First-principles data

SnSi3O8 (space group P2/m), -0.8% biaxial strain in the (001) plane by GGA-PBEsol => mean electron effective mass 0.43 electron masses
tetragonal lead titanate, +1.6% equibiaxial strain in (110) by mBJ (remark: doubtful) => mean electron effective mass 1.12 electron masses
α-Cs3Sb2Cl9 (space group P321) by DFT-LDA => mean electron effective mass 0.86 electron masses
ZnCdSSe (space group Pm), +2% [010] uniaxial strain by r2SCAN meta-GGA => mean electron effective mass 0.14 electron masses